| crystal | symmetry | system | functional | result |
|---|---|---|---|---|
| ordered W0.5Mo0.5SSe | P3m1 | Te-for-S substitution (TeS) (next to 3 W), 1 in 8 | PBE+D3(BJ) | lattice parameter a 3.233 Å; unit-cell edge length c 12.64 Å; average distance from the impurity site to the 3 nearest atoms 2.702 Å; volume change per atom 3.095 % |
| Ga3V3N8 | Pm | - | PBEsol | lattice parameter a 7.708 Å; unit-cell parameter b 3.185 Å; unit-cell edge length c 7.960 Å |